{"formula": "CHCCHCHCHC on Rh(211)", "xc": "rev-vdW-DF2", "shortest C-Rh distance (adsorbate C, surface Rh) [Å]": 1.98, "longest intra-adsorbate C-C bond length [Å]": 1.45}
{"formula": "methylated amorphous SiO2 with 2.8 Si-CH3/nm² and 1.4 OH/nm² (model of SiOCH)", "case": "reaction O-[C3H9Si]* + Si2Cl6 → O-Si(SiCl3)Cl2* + [C3H9Si]Cl at a full inhibitor layer of (dimethylamino)trimethylsilane (bound by SiMe3(NMe2) + H* → SiC3H9* + C2H7N; 0.7 per nm²), 1.45 nm² cell, gas at 10 Pa", "xc": "transition-state theory on rev-vdW-DF2//r²SCAN+rVV10", "remark": "not checked against measurements; an unconfirmed saddle; one patch of a glass that a learned potential made; the slab may have a lower form; with estimated vibrations", "base-10 logarithm of the unimolecular rate constant from the adsorbed state in s⁻¹ at 400 °C": -5.9}